{"formula": "LaMnCuGe₂", "sg": "I4̄m2", "xc": "PBE", "density [g/cm³]": 7.060, "mean distance to the nearest neighbour [Å]": 2.655, "lattice constant a [Å]": 4.231, "lattice constant c [Å]": 10.58, "mean distance from the Cu site to its 4 nearest neighbours [Å]": 2.502}
{"formula": "Ca₅ZnO₆", "sg": "P6̄m2", "xc": "r²SCAN", "density [g/cm³]": 3.180, "mean distance to the nearest neighbour [Å]": 2.222, "lattice constant a [Å]": 3.948, "lattice constant c [Å]": 13.99, "mean distance from the Ca site to its 5 nearest neighbours [Å]": 2.316}
{"formula": "SrCaZr₂O₆", "sg": "P4/mmm", "xc": "PBEsol", "density [g/cm³]": 4.831, "mean distance to the nearest neighbour [Å]": 2.228, "lattice constant a [Å]": 5.823, "lattice constant c [Å]": 4.117, "mean distance from the Zr site to its 6 nearest neighbours [Å]": 2.059}
{"formula": "TaWO₄", "sg": "Cmmm", "xc": "PBE", "density [g/cm³]": 10.17, "mean distance to the nearest neighbour [Å]": 2.012, "lattice constant a [Å]": 7.062, "lattice constant b [Å]": 7.105, "lattice constant c [Å]": 2.791, "mean distance from the W site to its 6 nearest neighbours [Å]": 2.042}